Simulation summary

vacuum-separated Hf₀.₅Zr₀.₅O₂ (001) slab containing 6 cation layers and constructed from the monoclinic structure (space group P21/c), alternating Hf/Zr layers, 1 substitution(s) of 2 Cl for one O per 27 Å² cell on each side / r2SCAN+rVV10 (remark: the same calculation in HSE06 missed its lab check; the k-mesh can miss a band edge) / ionisation energy (from the bulk band edge, face with the higher vacuum level) 8.60 eV / ionisation energy (from the bulk band edge, face with the lower vacuum level) 8.19 eV
a free-standing (112) film of 8 cation layers cut from tetragonal (P42/nmc) ZrO2, indexed on a 3.6 × 3.6 × 5.2 Å cell, with 1 × (O added as a peroxide) on each face per 37 Å² cell / one-shot HSE06 on r2SCAN+rVV10 orbitals and geometries (remark: this method missed its lab check; the k-mesh can miss a band edge) / ionisation energy (from the bulk band edge, mean of both faces) 8.18 eV
freestanding (001)-oriented HfO₂ thin film 6 cation layers thick, cut from the ferroelectric orthorhombic Pca2_1 phase, polar axis ∥ c, O→N substitution on the (+) face and H⁺ added on the (−) face, 1 each per cell (26 Å²) / r2SCAN+rVV10 (remark: the same calculation in HSE06 missed its lab check; sensitive to the arrangement of H; the k-mesh can miss a band edge) / ionisation energy (from the bulk band edge, polarization's positive face) 7.43 eV / ionisation energy (from the bulk band edge, polarization's negative face) 6.87 eV